First-principles data

When P trapped at a vacancy of W in WSi2 [I4/mmm] (P next to 7 Si and 1 W) is calculated with RPBE on rescaled r2SCAN geometries (remark: not checked against measurements), the ZPE-uncorrected E_bind(P_i–vacancy) with attraction taken as positive is 4.36 eV and the vacancy trap binding energy for the phosphorus interstitial (attraction positive, r2SCAN ZPVE included) is 4.38 eV.
We ran DD-r2SCAN on Li on Ga's site next to interstitial F in wurtzite GaN [P63mc] (net spin 0 μB at charge +1 and 1 μB at charge 0) (remark: the same atoms are lower as another defect; the spin is unsure; may be a broken-symmetry spin state) and found that its donor level (0/+) above E_v is 0.68 eV and its donor ionization energy (0/+) is 3.01 eV.
When a pair made of antisite Si on the C sublattice and Al on the Si site (Si_{C}–Al_{Si}) in 4H-silicon carbide (4H polytype, charge 0, spin 1/2, on the quasi-cubic site of C and the quasi-cubic site of Si, about C3v symmetry, nucleus: Si with 4 C at 1.90 Å, 3.2 Å from the atom with the most spin) is calculated with hybrid DFT (HSE06), the spin density integrated over the atom's Voronoi cell is 0.004 electrons, the spin-up minus spin-down s occupation in the atom's PAW sphere is 0.003 electrons and the p-orbital spin population in the atom's PAW sphere is -0.001 electrons.
When Pt on Zr's site in monoclinic ZrO2 [P21/c] (net spin 1 μB at charge -1 and 0 μB at charge -2, in a metastable form at charge -2) is calculated with hybrid DFT (HSE06) (remark: one charge is never the lowest (negative U); the host also self-traps holes; such energies were too low in their lab check), the E_em^vert (h⁺ capture, initial q = -2) is 2.54 eV and the vertical optical ionization energy, hole to the valence band, initial charge state -1 is 4.94 eV.
When the ligand transfer F* + Zn(C2H5)2 → C2H5* + ZnF(C2H5), which hands C2H5 to a top Zn atom (originally bonded to 4 F and 1 O) on fluorinated ZnO(10-10) in the wurtzite structure, 11.9×10¹⁴ F/cm² (1.34 nm² cell) is calculated with RPBE//r2SCAN+rVV10 (remark: not checked against measurements; the surface is metastable, as it has a lower form), the energy of the most stable bound state found, relative to the separated reactants is 0.40 eV.
When the reaction MoCp2Cl2* → Mo(cyclo[CCHCHCHCH])CpCl2* + H* on Mo(110) precovered with 9.1 CO per nm² (1.75 nm² cell) is calculated with RPBE//rev-vdW-DF2 (remark: it binds differently on the clean surface), the ΔE_TS relative to the clean surface (gas-phase reference for both) is 2.73 eV.
We ran non-spin-polarized r2SCAN+rVV10//rev-vdW-DF2 on the reaction SiH3Br* → SiH3* + Br* on HfSi(210) (remark: the same calculation in rev-vdW-DF2 missed its lab check; these minima needn't be the lowest) and found that its forward activation energy from the local minimum immediately preceding the transition state is 0.233 eV and its reverse barrier from the local minimum just after the transition state is 0.101 eV.
We ran r2SCAN+rVV10 on the etch step Br2(g) → Br (on a further Ge) + Br (on the site's own Ge), with the surface's Ge-Ge and Ge-Ge (the named bond) parted, and Ge-H formed (the first reaction of Br2 near the Ge-Ge back bond of (*Ge)3GeH) on Ge(111), with one H on each top Ge atom (1.25 nm² cell) (remark: not checked against measurements) and found that its ΔE_ads prior to reaction (< 0 when bound) is -0.41 eV and its product energy minus the sum of the isolated reactant energies is -0.51 eV.
We ran r2SCAN+rVV10 on the band of the O-C stretch of CH3 bonded to O (mixed with the bend of OH bonded to Hf and Si; the lower in wavenumber of 2 such; one mode per cell) at the reacting site after the step O-Hf(OMe)3* + H2S → O-Hf(OMe)2(SH)* + MeOH (earlier: Hf(OMe)4 monomer binds at O-H and loses OMe as MeOH) on hydroxylated α-cristobalite SiO2(101) (single silanols, 4.9 OH/nm²) (1.6 nm² cell) (remark: not checked against measurements; the product may have lower forms) and found that its integrated IR absorption intensity per cell, polarised along the surface normal is 0.0 km/mol.
When dissolved Ga in aluminum (Al) [Fm-3m, no. 225] is calculated with optB86b-vdW on r2SCAN geometries (remark: the same calculation in r2SCAN missed its lab check on differences between solutes), the equilibrium vacancy-mechanism diffusion activation energy Q, measured from its lowest-energy site is 1.02 eV.
When a single Ag adatom at a B step (with a triangular microfacet) of Ti(0001) is calculated with r2SCAN+rVV10, the E(step foot) − E(terrace) is -0.358 eV.
We ran DFT (r2SCAN) on an added Al atom (bonded to 3 O at 1.84 to 1.90 Å and 1 Mo at 2.75 Å; 1.0 Å outside the electrode's outer plane) at Al on Mo's site (1.0 Å outside the electrode's outer plane) in a stack of Mo(110)–amorphous Al2O3–Mo(110) junction with O added at an areal density of 6.2 nm⁻² (remark: one small model of the interface; the stack has a lower, rebuilt form) and found that its Bader charge on Al in the ground state is 1.93 e.
We ran HSE06 on r2SCAN geometries on wurtzite CdSe (P63mc) with Ga on 6.25% of the Cd sites (1.1×10²¹ cm⁻³) (periodic array of neutral dopants, at the undoped r2SCAN+rVV10 lattice, no spin-orbit coupling) (remark: not checked against measurements) and found that its calculated forbidden energy gap of the dopant-free host is 1.568 eV.
When a free-standing (111) film of 6 cation layers cut from polar orthorhombic (Pca21) Hf0.5Zr0.5O2 (polar axis c, Hf and Zr in alternate planes, with 1 × (OH⁻ added on the positive face and H⁺ added on the negative face), doped with 1 Ti for Hf per 45 Å² cell, dopants in the outermost cation layer at the polarization's negative face) is calculated with r2SCAN+rVV10 (remark: not checked against measurements; sensitive to the arrangement of H), the vacuum-level offset of the doped film minus that of the undoped film (positively polarized surface relative to negatively polarized surface) is -0.12 eV.
When an ordered monolayer of the sulfonic acid C8H18O3S (R-SO3H → RSO3* + ½ H2, R = octyl) on bare Ir(111) surface (4.49 molecules per nm², 2 per cell) is calculated with rev-vdW-DF2 (remark: not checked against measurements; a thicker slab probably binds a little more strongly), the energy change per molecule on reaction of the gas with the uncoated surface (negative if energy is released) is -1.52 eV and the energy change per unit area on reaction of the gas with the uncoated surface (negative if energy is released) is -6.8 eV/nm².
When a Zn atom (bonded to 5 O; 2.77 Å from the defect) at interstitial H (charge +1; as a hydroxyl; nearest metals In at 2.5 Å, Zn at 2.5 Å, Zn at 2.6 Å, Zn at 2.8 Å and Zn at 2.8 Å) in amorphous In-Zn-O with In:Zn = 1:5 is calculated with DFT (r2SCAN) (remark: such values missed their lab check; a learned potential made the glass; includes a lasting rearrangement of the glass), the nuclear quadrupole coupling constant C_Q of ⁶⁷Zn is 8.3 MHz and the asymmetry parameter η of the electric field gradient tensor is 0.68.
When a pair made of Zn on the Al site and Ge on the Al site (Zn_{Al}–Ge_{Al}) in wurtzite aluminum nitride [P63mc, no. 186] (charge -1, spin 1/2, about C1 symmetry, nucleus: Al with 4 N at 1.89 to 1.90 Å, 5.21 Å from the atom with the most spin) is calculated with r2SCAN on HSE06 geometries (remark: this charge is never the stable one; the isotropic part lacks core polarization), the a_iso(²⁷Al) is 13.8 MHz and the ²⁷Al anisotropic hyperfine constant b (A∥ = a + 2b) is 0.48 MHz.
When an In atom (bonded to 4 O; 3.86 Å from the defect) at an O vacancy holding two H (charge 0; as two H on metals; the missing O was bonded to 3 In and 1 Zn; nearest metals In at 2.0 Å, Zn at 2.1 Å, In at 2.2 Å, In at 2.3 Å and Zn at 3.6 Å) in amorphous InGaZnO_x (In/Ga/Zn molar ratio 2/1/2) is calculated with HSE06 on r2SCAN geometries (remark: such values missed their lab check, which had only other elements; a learned potential made the glass), the nuclear quadrupole interaction constant C_Q(¹¹⁵In) is -239 MHz.
We ran HSE06 on r2SCAN geometries on an O atom (bonded to 1 In and 3 Zn; 3.24 Å from the defect) at interstitial H (charge -1; as a hydroxyl; nearest metals Zn at 2.4 Å, Zn at 2.5 Å, In at 2.9 Å, Zn at 3.0 Å and In at 3.1 Å) in amorphous In-Zn-O with In:Zn = 1:2 (remark: such values missed their lab check; a learned potential made the glass; it may ionize in a larger cell; metals trap two of the electrons, and in HSE06 such forms are almost never as stable as charge +1; includes a lasting rearrangement of the glass) and found that its ¹⁷O quadrupolar coupling constant C_Q is 0.61 MHz.
When Gd on the Ga site (Gd_{Ga}) in indium gallium zinc oxide (ZnInGaO4) [R3m, no. 160] (ordered model, neutral, 1e20 defects/cm³) is calculated with r2SCAN + T-matrix and Boltzmann transport (remark: this method missed its lab check; the real, disordered material conducts heat much less well), the average phonon-defect scattering rate at 0.5 THz is 0.017 ns⁻¹, the average phonon-defect scattering rate at 1 THz is 0.38 ns⁻¹, the average phonon-defect scattering rate at 1.5 THz is 3.8 ns⁻¹, the average phonon-defect scattering rate at 2 THz is 43 ns⁻¹, the average phonon-defect scattering rate at 3 THz is 61 ns⁻¹ and the average phonon-defect scattering rate at 4 THz is 31 ns⁻¹.
We ran r2SCAN + T-matrix and Boltzmann transport on Ba on the In site (Ba_{In}) in bixbyite indium sesquioxide [Ia-3, no. 206] (S6-symmetric In site, charge -1, no free-carrier scattering, 1e20 defects/cm³) (remark: this method missed its lab check on dopants that give free carriers) and found that its lattice thermal conductivity at room temperature with defect scattering from the mass difference only is 13.3 W/(m K).
We ran binary-encounter-Bethe (BEB) theory on G0W0 levels//ωB97X-D3(BJ) on gaseous MoCl4(NH2) (name: amidotetrachloromolybdenum) (remark: not checked against measurements) and found that its total electron-impact ionization cross section at 10 eV is 0.0342 Å², its total electron-impact ionization cross section at 12 eV is 0.553 Å², its total electron-impact ionization cross section at 15 eV is 3.40 Å², its total electron-impact ionization cross section at 20 eV is 8.69 Å², its total electron-impact ionization cross section at 30 eV is 15.5 Å² and its total electron-impact ionization cross section at 50 eV is 20.7 Å².
We ran RPBE ΔSCF on r2SCAN+rVV10 geometries on an O atom (bonded to 2 Si and Ti of the surface) of reacted Mo(CO)6 (split into C6MoO5 (on Si and Ti) and O (on Si and Ti)) on clean C54 TiSi2(001) surface (coverage 0.64 per nm²) (remark: not checked against measurements; the thin slab distorts; the surface is metastable, as it has a lower form; other products may be lower) and found that its O 1s XPS chemical shift (work function of the adsorbate-free surface added) from O bound to C in gas-phase molybdenum hexacarbonyl is -4.54 eV.
When GaAs (F-43m) with Sc on 1.56% of the Ga sites (3.4×10²⁰ cm⁻³) (periodic array of neutral dopants, at the undoped r2SCAN lattice, no spin-orbit coupling) is calculated with DFT (r2SCAN) (remark: not checked against measurements), the impurity potential seen by electrons 0.43 eV from E_C at a crystal momentum transfer of 0.96 Å⁻¹ (rms matrix element × V_cell) is 50 eV Å³.
We ran DFT (r2SCAN) on aluminum arsenide (AlAs) [F-43m, no. 216] (in tension along [221], other stresses relaxed) and found that its energy relative to the unstrained structure at 1% tensile strain is 0.9 meV per atom, its energy relative to the unstrained structure at 2.5% tensile strain is 5.6 meV per atom, its energy relative to the unstrained structure at 5% tensile strain is 21.7 meV per atom, its energy relative to the unstrained structure at 7.5% tensile strain is 47.0 meV per atom, its energy relative to the unstrained structure at 10% tensile strain is 80.2 meV per atom and its energy relative to the unstrained structure at 12.5% tensile strain is 119.8 meV per atom.
When the recoil ejection of MgF from the surface of (100) surface of MgO, initially bare, where 2.8 O per nm² are each replaced by 2 F (kick along the outward normal to the group MgF as a whole with ligands that it shared with its neighbours, which has 3 Mg-F and 1 F-Mg bonds to the surface and whose Mg is outermost, 1.41 nm² cell at 0 K) is calculated with DFT (r2SCAN), the average QTAIM charge of the Mg atoms directly bonded to it before the impulse is 1.70 e.
When gaseous ZnBr2 (name: zinc dibromide) is calculated with G0W0@ωB97X-D3(BJ)//ωB97X-D3(BJ) (remark: not checked against measurements), the E_B of occupied level 8 (numbered from the HOMO, degenerate levels grouped) is 24.4 eV.
When the reaction Rh(Me-amd)(CO)2* → Rh(CH3NC(CH3)NCH2)(CO)2* + H* on Rh(111) precovered with 23.5 B per nm² (1.57 nm² cell, Me-amd: N,N'-dimethylacetamidinate) is calculated with harmonic transition-state theory on r2SCAN+rVV10//rev-vdW-DF2 (remark: the same calculation in rev-vdW-DF2 missed its lab check on clean surfaces' barriers; the surface itself rearranges; the layer rearranges into a lower form than its reference; an adsorbed state may be short-lived; the layer has a lower arrangement that the search missed; the search may have missed a lower arrangement of the layer; the slab's lower magnetic state isn't used), the lg(k_rev/s⁻¹) at 300 °C, site-normalised, unit coverages is -4.1.
When the etch step *PH2 + *PH → *P + PH3(g) (PH3 forming from PH2 and a neighbouring PH; once the site has reacted with 3 HCl) on bare GaP(110) slab (1.25 nm² cell) is calculated with rev-vdW-DF2//r2SCAN+rVV10 (remark: not checked against measurements; other bonds change too; the initial surface may have a lower form), the reaction energy (to the separated products, at the best site found) is 0.74 eV.
We ran r2SCAN on HSE06 geometries on Zn on the La site (Zn_{La}) in hexagonal lanthanum(III) oxide (charge 0, spin 1/2, about Cs symmetry) (remark: a lower, rearranged state exists) and found that its integrated spin density summed over all La sites is -0.01 electrons, its integrated spin density summed over all O sites is 1.01 electrons and its integrated spin density summed over all Zn sites is 0.00 electrons.
We ran optB86b-vdW on a bilayer of GaSe-type GaInS2 (S-Ga-In-S from the bottom) on ZrS2 in AbC AccA stacking (sites lettered from the bottom, anions in capitals, strained to a common lattice) (remark: not checked against measurements) and found that its E_VBM − E_vac (top side) is -6.678 eV and its conduction band edge with respect to the vacuum level above the slab is -5.793 eV.
We ran DFT (r2SCAN) on the recoil ejection of GaF from the surface of rearranged form of bare β-Ga2O3(010), then modified (O replaced by 2 F: 0.7 per nm²) (kick along the outward normal to the group GaF as a whole with ligands that it shared with its neighbours, which has 3 Ga-O and 1 F-Ga bonds to the surface and whose Ga lies 0.53 Å below the highest atom, 1.37 nm² cell at 0 K) and found that its average QTAIM charge of the O atoms directly bonded to it before the impulse is -1.23 e.